Crystal; Case; Functional; Remark; Result
interstitial C near the interface of SiO2 on 4H-SiC(11-20); 0.7 Å into the 4H-SiC from interface 2, bonded to 1 C + 3 Si at charge +2, bonded to 1 C + 3 Si at charge -2; TASK; "one site in one model; shallow levels aren't counted; includes a wider rearrangement of the stack; the defect moves or rebonds away from this site; its depth differs with its charge"; "favored charge state with the Fermi energy at the 4H-SiC VBM 2 e; stable charge q for a Fermi energy at the 4H-SiC conduction-band edge -2 e"
4H-SiC; vanadium dopant on a Si site complexed with a missing C atom, 4H polytype, charge +1, spin 1, on the hexagonal site of C and the hexagonal site of Si, about C3v symmetry, nucleus: Si with 4 C at 1.88 to 1.91 Å, 5.23 Å from the atom with the most spin, mean of 6 alike; PBEsol on HSE06 geometries; -; site spin magnetisation (Voronoi-cell integration) 0.006 electrons
m-Hf₀.₅Zr₀.₅O₂ (001) slab in vacuum (P21/c, 6 cation layers); Hf and Zr in alternate planes, 2×1 cell, bare, doped with 1 N for O and 1 F for O per 53 Å² cell, dopants in the second cation layer at the face with the lower vacuum level before doping; PBEsol on r2SCAN+rVV10 geometries; the same calculation in r2SCAN+rVV10 missed its lab check; seg. energy w.r.t. film centre (negative = favourable) -0.002 eV per N
reaction of Ta(O)(OH)₂(NHTa(O)(OH)₂) with H₂O₂ in water to yield Ta(O)(OH)₂(NH₂) and Ta(O)(OH)₂(OOH); 1 M undissociated species in pure water, implicit solvent only; DLPNO-CCSD(T)/CBS//B3LYP-D4 plus ωB97M-V/SMD solvation; checked against only a few measurements; ΔrG(25 °C) -28.2 kJ/mol
thermal ALD of Co on Co(0001) from Co(iPr-amd)2, then Zn(C₂H₅)₂; doses: 10 Pa for 2 s then 100 Pa for 10 s, with 5 s purges, iPr-amd: N,N'-diisopropylacetamidinate; a mean-field microkinetic model on optB88-vdW//rev-vdW-DF2 (worse than guessing on published processes); "this model missed its lab check; the precursor already loosens a ligand as it lands; the model has no sink for the precursor's carbon, so any that stays limits growth; saturation is unsure, as dense layers rebuild the surface; the cycles deposit an excess of the co-reactant's metal, with solid C favoured; the outcome rests on a by-product's vapour pressure, which is very unsure"; net Co atom uptake per ALD cycle at 100 °C 0.00 atoms/nm²
C at the bcc W Σ19(116)[1-10] STGB; solute concentration per unit boundary area: 1.62 nm⁻²; PBEsol; the same calculation in r2SCAN missed its lab check; segregation energy at the most stable site, relative to the most stable site in bulk W (negative = bound) -2.83 eV
adsorbed CH₂CH(CH₂)NH₂ on Al-terminated NiAl(100); -; r2SCAN+rVV10//rev-vdW-DF2; the same calculation in rev-vdW-DF2 missed its lab check; formation energy relative to CH₄(g), NH₃(g) and H₂(g) 0.59 eV
low-cristobalite SiO₂(101) (single-silanol coverage: 4.9 nm⁻²); "band of the rock of CH3 bonded to Hf (the higher in wavenumber of 2 such; one mode per cell) at the reacting site after the step O-H* + HfCp2Me2 → O-Hf(C5H5)2Me* + CH4, supercell cross-section 1.6 nm²"; PBEsol; "not checked against measurements; the product may have lower forms"; IIR per cell (E ⊥ surface) 0.0 km/mol